compound, symmetry, case, method, remark, surface energy per unit area [J/m2]
AlOsP, #41, (010) surface plane, r²SCAN+rVV10, -, 2.34
Sr6ScGa(BO3)6, R-3, (02-21) surface, r²SCAN, -, 1.03
RhAlSr2O6, #225, (110) surface plane, r²SCAN, -, 1.38
Al5GaSc2, #123, (001) surface plane, r²SCAN, -, 1.23
MnCoSn, Cmcm, (010) surface, r²SCAN, -, 1.22
NbMgO3, #148, (11-20) surface plane, r²SCAN, -, 1.10
Ta4BaO6, #123, (100) surface plane, r²SCAN, -, 1.55
Sr2OBr2, #72, (110) surface plane, r²SCAN, -, 0.35
(C2H6)(CH4)(HCl)2(PClF2), #1, (1-10) surface plane, r²SCAN+rVV10, perhaps lowered by a distortion, 0.09
Ir2CoSeS3, #166, (0001) surface plane, r²SCAN+rVV10, may be polar, 1.29
SrPd2Al2, I4/mmm, (105) surface, GGA-PBEsol, -, 1.00
Ag3GeS4, #121, (112) surface plane, r²SCAN+rVV10, perhaps lowered by a distortion, 0.52